Simulation summary

Calculations on tetragonal Cs2PbSnCl6 (P4/mmm) (+3.6% [110]/[001] shear strain) with DFT (PBEsol) yield an average distance from each atom to its closest neighbor of 2.991 Å, a min. Cs–1NN distance of 3.862 Å and a longest Cs–X distance (X = first-shell neighbor) of 4.025 Å.

With DFT (PBE), we obtain for a 2D sheet of ordered AlSe0.5S0.5 an average distance from each atom to its closest neighbor of 2.399 Å, a vertical height h between the lowest and highest atoms of 4.823 Å, a lattice constant a of 3.677 Å and an average distance from the Al site to its 4 nearest neighbors of 2.448 Å.

With DFT (PBE), we obtain for trigonal Ga3NAs2 (P3m1) (+1% uniaxial deformation along [0001], cell otherwise fixed) an average distance from each atom to its closest neighbor of 2.238 Å, a min. N–1NN distance of 1.968 Å and a longest N–X distance (X = first-shell neighbor) of 1.968 Å.

Calculations on monoclinic ordered Hf0.25Zr0.5Ti0.25O2 (P2) (+2.25% [010]/[001] shear strain) with DFT (r2SCAN) yield an average distance from each atom to its closest neighbor of 2.004 Å, a min. Hf–1NN distance of 2.016 Å and a longest Hf–X distance (X = first-shell neighbor) of 2.152 Å.

With DFT (PBEsol), we obtain for orthorhombic OsSe2 (osmium diselenide) (Pnnm) (same cell size and shape as FeSe2) an average distance from each atom to its closest neighbor of 2.343 Å and an average distance from the Os site to its 6 nearest neighbors of 2.357 Å.

With DFT (r2SCAN), we obtain for hexagonal CoSb (cobalt monoantimonide) (P6_3/mmc) (same cell size and shape as CoAs) an average distance from each atom to its closest neighbor of 2.388 Å and an average distance from the Sb site to its 6 nearest neighbors of 2.388 Å.

Calculations on Ta3Ag3Sn2 (P4mm) (on the lattice of Zr3Ag3Sn2) with DFT-LDA yield an average distance from each atom to its closest neighbor of 2.889 Å and an average distance from the Ta site to its 12 nearest neighbors of 3.009 Å.

Calculations on tetragonal CaHfB4C4 (P4/m) (same cell size and shape as CaTiB4C4) with DFT (PBEsol) yield an average distance from each atom to its closest neighbor of 1.716 Å and an average distance from the Hf site to its 16 nearest neighbors of 2.572 Å.

With DFT (PBEsol), we obtain for monoclinic InGaO3 (Cm) ((001) biaxial strain, ε_∥ = +3.6%, ε_⊥ = 0) an average distance from each atom to its closest neighbor of 1.967 Å, a min. In–1NN distance of 2.023 Å and a longest In–X distance (X = first-shell neighbor) of 2.260 Å.

With DFT (PBE), we obtain for tetragonal HfZr2C3 (I4/mmm) (same cell size and shape as HfTa2C3) an average distance from each atom to its closest neighbor of 2.252 Å and an average distance from the Zr site to its 6 nearest neighbors of 2.266 Å.

With DFT (PBEsol), we obtain for PbSe (Fm-3m) (on the lattice of PbS) an average distance from each atom to its closest neighbor of 2.947 Å and an average distance from the Se site to its 6 nearest neighbors of 2.947 Å.

With DFT (PBEsol), we obtain for a 2D sheet of MoS2 (molybdenum disulfide) (+1% equibiaxial in-plane strain) an average distance from each atom to its closest neighbor of 2.398 Å, a vertical height h between the lowest and highest atoms of 3.098 Å, a min. Mo–1NN distance of 2.398 Å and a longest Mo–X distance (X = first-shell neighbor) of 2.398 Å.

With DFT (PBEsol), we obtain for tetragonal NbWO5 (I4mm) (same cell size and shape as ZrWO5) an average distance from each atom to its closest neighbor of 1.909 Å and an average distance from the Nb site to its 5 nearest neighbors of 1.972 Å.

Calculations on monoclinic InSbSeTe2 (P2_1/m) (same cell size and shape as BiSbSeTe2) with PBE+D3(BJ) yield an average distance from each atom to its closest neighbor of 2.873 Å and an average distance from the In site to its 6 nearest neighbors of 2.922 Å.

Calculations on hexagonal TiGeC2 (P6_3mc) ((0001) biaxial strain, ε_∥ = +1.6%, ε_⊥ = 0) with DFT-LDA yield an average distance from each atom to its closest neighbor of 2.005 Å, a min. C–1NN distance of 1.998 Å and a longest C–X distance (X = first-shell neighbor) of 2.050 Å.

With DFT (PBE), we obtain for Ir3AgCu4Al8 (Cm) (+1% biaxial strain in the (100) plane, other dimensions held) an average distance from each atom to its closest neighbor of 2.518 Å, a min. Al–1NN distance of 2.454 Å and a longest Al–X distance (X = first-shell neighbor) of 3.168 Å.

With DFT (PBEsol), we obtain for a 2D sheet of SbAsSeTe2 (same cell size and shape as SbScSeTe2) an average distance from each atom to its closest neighbor of 2.870 Å, a vertical height h between the lowest and highest atoms of 6.740 Å and an average distance from the As site to its 6 nearest neighbors of 2.825 Å.

Calculations on galena (PbS) (Fm-3m) (+3.6% shear strain between [001] and [110]) with DFT (PBE) yield an average distance from each atom to its closest neighbor of 3.005 Å, a min. Pb–1NN distance of 3.005 Å and a longest Pb–X distance (X = first-shell neighbor) of 3.005 Å.

With DFT (PBEsol), we obtain for beta-cobalt aluminide (same cell size and shape as CoFe) an average distance from each atom to its closest neighbor of 2.424 Å and an average distance from the Al site to its 8 nearest neighbors of 2.424 Å.

Calculations on rhombohedral Co3NiSi4 (R3) ((0001) biaxial strain, ε_∥ = +1.5%, ε_⊥ = 0) with DFT (PBEsol) yield an average distance from each atom to its closest neighbor of 2.326 Å, a min. Si–1NN distance of 2.321 Å and a longest Si–X distance (X = first-shell neighbor) of 2.774 Å.

Calculations on CuBiS2 (R-3m) (on the lattice of CuBiSe2) with DFT (r2SCAN) yield an average distance from each atom to its closest neighbor of 2.781 Å and an average distance from the S site to its 6 nearest neighbors of 2.823 Å.

Calculations on a 2D sheet of MoSe2 (molybdenum diselenide) with DFT (PBEsol) yield an average distance from each atom to its closest neighbor of 2.515 Å, a vertical height h between the lowest and highest atoms of 3.329 Å, a lattice constant a of 3.267 Å and an average distance from the Se site to its 3 nearest neighbors of 2.515 Å.

With DFT (PBEsol), we obtain for In4Sb3I3 (P2/m) (-2.25% biaxial strain in the (001) plane, other dimensions held) an average distance from each atom to its closest neighbor of 2.905 Å, a min. I–1NN distance of 2.891 Å and a longest I–X distance (X = first-shell neighbor) of 3.183 Å.

With DFT (PBE), we obtain for rhombohedral NiRhCo2 (R-3m) (same cell size and shape as IrRhCo2) an average distance from each atom to its closest neighbor of 2.577 Å and an average distance from the Ni site to its 12 nearest neighbors of 2.603 Å.

Calculations on rhombohedral ScTiO3 (R-3c) (same cell size and shape as ScYO3) with DFT (PBEsol) yield an average distance from each atom to its closest neighbor of 2.095 Å and an average distance from the Ti site to its 6 nearest neighbors of 2.195 Å.

With DFT (PBEsol), we obtain for tetragonal ordered AlP0.25Sb0.25As0.5 (I-4) ((001) biaxial strain, ε_∥ = +2.4%, ε_⊥ = 0) an average distance from each atom to its closest neighbor of 2.486 Å, a min. As–1NN distance of 2.491 Å and a longest As–X distance (X = first-shell neighbor) of 2.531 Å.

Calculations on a sheet of WRe2S3Se3 (-1% biaxial strain in its plane) with DFT (PBEsol) yield an average distance from each atom to its closest neighbor of 2.414 Å, a vertical height h between the lowest and highest atoms of 3.475 Å, a min. W–1NN distance of 2.415 Å and a longest W–X distance (X = first-shell neighbor) of 2.547 Å.

With DFT (PBEsol), we obtain for HfZrNbN3 (I4mm) (+1.6% biaxial strain in the (001) plane, other dimensions held) an average distance from each atom to its closest neighbor of 2.210 Å, a min. N–1NN distance of 2.147 Å and a longest N–X distance (X = first-shell neighbor) of 2.339 Å.

Calculations on K3Ca2SbO6 (Fddd) (+3.38% shear strain between [001] and [010]) with DFT (PBEsol) yield an average distance from each atom to its closest neighbor of 2.238 Å, a min. K–1NN distance of 2.584 Å and a longest K–X distance (X = first-shell neighbor) of 2.851 Å.

With DFT (PBEsol), we obtain for ScBi2GaO6 (R3) (on the lattice of ScBi2AlO6) an average distance from each atom to its closest neighbor of 2.049 Å and an average distance from the Ga site to its 6 nearest neighbors of 1.982 Å.

With DFT (PBE), we obtain for a sheet of CrSe2 (+4% uniaxial strain in its plane, at right angles to a shortest lattice vector) an average distance from each atom to its closest neighbor of 2.488 Å, a vertical height h between the lowest and highest atoms of 2.942 Å, a min. Se–1NN distance of 2.488 Å, a longest Se–X distance (X = first-shell neighbor) of 2.521 Å and a lateral strain ε_lat (in-plane) of -1.463 %.

Calculations on Cd6S5Se (C2/m) (on the lattice of Sn6S5Se) with DFT (PBE) yield an average distance from each atom to its closest neighbor of 2.664 Å and an average distance from the Cd site to its 6 nearest neighbors of 2.950 Å.